Crystal  Symmetry  Case  Theory  Remark  Result
Rh  Fm$\bar{3}$m  step running along the [010] direction on the (100) facet, unreconstructed, one layer high, from the vicinal (301) surface with terraces 5.7 Å wide  LDA on rescaled PBEsol geometries  the same calculation in r2SCAN+rVV10 missed its lab check  ledge formation energy per edge repeat unit 516 meV; step energy per unit length 137.4 meV/Å
reaction Mo(NH2)Cp2* → MoCp2* + NH2* on Mo/N-terminated β-Mo2N(001)  -  -  rev-vdW-DF2  -  transition-state Mo–N bond length for the bond being broken 2.69 angstrom; TS imaginary mode frequency with a frozen slab (absolute value) 269 cm⁻¹; Bader charge on the adsorbate in the transition state (net) -1.00 e; ZPE correction to the forward barrier -0.07 eV
SiCl2 adsorbed on Ni(111)  -  -  optB88-vdW//rev-vdW-DF2  the same calculation in rev-vdW-DF2 missed its lab check  E$_{ads}$ (negative if bound) -2.81 eV; formation energy E$_{f}$ with respect to gaseous HCl, SiH$_{4}$ and H$_{2}$ -3.06 eV
dissociative electron capture by gaseous WH$_{2}$F$_{4}$ to give WHF$_{4}$ + H⁻  -  -  ωB97M-V//ωB97X-D3(BJ)  not checked against measurements  thermochemical threshold at 0 K 1.25 eV
an isolated pair of neutral Zr and Ba atoms  -  lowest electronic state found, relative to the separate atoms  scalar-relativistic ωB97M-V  not checked against measurements  interatomic potential at 2.4 Å 0.159 eV; interatomic potential at 2.6 Å -0.187 eV
cyclo[CH$_{2}$CH$_{2}$CH$_{2}$CH$_{2}$CH$_{2}$CH$_{2}$]* → cyclo[CH$_{2}$CH$_{2}$CH$_{2}$CH$_{2}$CH$_{2}$CH]* + H* on Ru(0001)  -  -  rev-vdW-DF2  -  transition-state C–H bond length for the bond being broken 1.64 angstrom; TS imaginary mode frequency with a frozen slab (absolute value) 882 cm⁻¹; Bader charge on the adsorbate in the transition state (net) -0.12 e; ZPE correction to the forward barrier -0.15 eV
the gas-phase dissociative ionization e⁻ + AsO2Br → AsOBr⁺ + O + 2 e⁻  -  -  CCSD(T)//ωB97X-D3(BJ)  not checked against measurements  thermochemical threshold at 0 K 13.52 eV
non-crystalline Ga-Zn oxide of metal composition Ga:Zn = 1:5  -  Zn atom (bonded to 4 O; 3.77 Å from the defect) (the higher in coupling of 2 such) at an O vacancy (charge 0; the missing O was bonded to 4 Zn; nearest metals Zn at 1.6 Å, Zn at 1.7 Å, Zn at 1.7 Å, Zn at 1.9 Å and Zn at 3.7 Å)  r2SCAN  such values missed their lab check; a learned potential made the glass; the sign means little, as η is near 1  ⁶⁷Zn NQCC (C_Q) -24.9 MHz; EFG asymmetry parameter η 0.98
otherwise hydrogen-terminated Si(001) 2x1 surface  -  reaction Si2H6(g) → SiH3* + SiH3* (dissociative adsorption) at neighbouring atoms of two dimers in one row (bare Ge and bare Ge), 2.36 nm² cell  r2SCAN+rVV10  -  Si–Ge bond distance in the final state (FS) for the shorter of the two new bonds 2.37 angstrom; product Si–Ge distance for the longer of the two bonds formed in the reaction 2.38 angstrom
H-terminated Si(100)-(2×1), one H per dimer atom  -  etch step (*Si)2(*SiH)GeF + HF(g) + H2O(g) → (*Si)2GeF2 + *SiH2 + H2O(g) (HF breaking the Ge-Si dimer bond, with H2O as the proton's relay; Ge in place of the reacting Si atom), 1.18 nm² cell  transition-state theory on RPBE//r2SCAN+rVV10  r2SCAN+rVV10 missed its lab check on barriers  log10 of the surface reaction rate constant in s⁻¹ at 25 °C, from the adsorbed state -17.8; log10 of the surface reaction rate constant in s⁻¹ at 250 °C, from the adsorbed state -5.2; log10 of the surface reaction rate constant in s⁻¹ at 600 °C, from the adsorbed state 1.5
AlN(10$\bar{1}$0) passivated with one NH$_{2}$ group on every outermost Al and one H atom on every outermost N  -  band of the N-H stretch of weakly hydrogen-bonded NH bonded to three Al (6 modes per cell), 0.9 nm² cell  PBEsol  -  average length of the bonds undergoing the stretching vibration 1.044 angstrom
Si dangling bond back-bonded to two Si and one O near the Al$_{2}$O$_{3}$/Si(001) interface  -  0.6 Å into the Si from interface 1, the upper (001) face of Si against Al2O3, total charge 0, reaction: Si• + H2 → Si-H + H  r2SCAN+rVV10  one path at one site in one model; the released atom ends up bonded, not free; may include a change elsewhere in the stack; the same calculation in HSE06 missed its lab check  E$_{TS}$ − E$_{IS}$ 0.85 eV